Computed values

formula & space group & system & theory & remark & result \\
\hline
B2 AuZn & Pm-3m & - & GGA-PBEsol & without LO-TO splitting & ω$_{max}$(Γ) 148 cm^-1 \\
SnSi$_4$C$_5$ & R3m, No. 160 & - & GFN1-xTB (tight binding) & - & electron effective mass m* 0.60 m₀ \\
Ge3Si & P-4m2 & +1.5% shear strain between [100] and [001] & PET-OMat-S (machine-learned potential) & without LO-TO splitting & ω$_{max}$(Γ) 384 cm^-1 \\
FeNiSbBr & P3m1, No. 156 & - & LAK & doubtful & magnetic moment per atom 0.53 μ_B/atom \\
AuAg2Sn & Fm-3m & - & GGA-PBE & - & DOS near E$_F$ (about ±0.2 eV) 0.296 states/eV per atom; Fermi velocity averaged over the Fermi surface 10.84 10⁵ m/s \\
Al$_3$PAsSb & Cm, No. 8 & - & MACE-MPA-0 (machine-learned potential) & - & K$_0$ 74 GPa \\
KLaNbTiO₆ & No. 216 & - & GGA-PBEsol & - & volume per atom 12.3 Å^3/atom \\
SrCd$_2$O$_3$ & Cmmm, No. 65 & - & GGA-PBE & doubtful & DOS near E$_F$ (about ±0.2 eV) 0.049 states/eV per atom \\